Simulation summary

We ran BEEF-vdW on Ge2W (space group I4/mmm) (uniaxial strain ∥ [100]: +0.75%) and found that its lowest Γ-point phonon frequency excluding acoustic modes (imaginary reported as negative) is 163.0 1/cm.